| formula | space group | method | remark | formation energy [eV per atom] |
|---|---|---|---|---|
| trigonal MgS4Zn3 | P3m1 | HSE | - | -1.11 |
| rhombohedral MgS3SeZn3 | R3m | PET-OMat-S+D3(BJ) (machine-learned potential) | - | -0.96 |
| cubic AlHfIr | F-43m | HSE | doubtful: it includes the strain energy of another functional's geometry | -0.80 |
| orthorhombic CaMg4Sn2SrZn2 | Amm2 | HSE | - | -0.33 |
| tetragonal Hg3LiPd2Y6 | I4mm | MACE-MPA-0 (machine-learned potential) | - | -0.55 |
| cubic MgRhRuZr | F-43m | rSCAN | - | -0.61 |
| monoclinic Ge2Si7Sn3 | Cm | GGA-PBEsol | - | 0.10 |
| trigonal Ir2MnSc2Sn | P-3m1 | r²SCAN | - | -0.72 |